1. Fe1 Ir1 P1 in #38: PET-OMat-S (machine-learned potential) volume 13 Å³/atom
2. NbSi5C3Ge3 in P3m1: GFN1-xTB (tight binding) volume 17 Å³/atom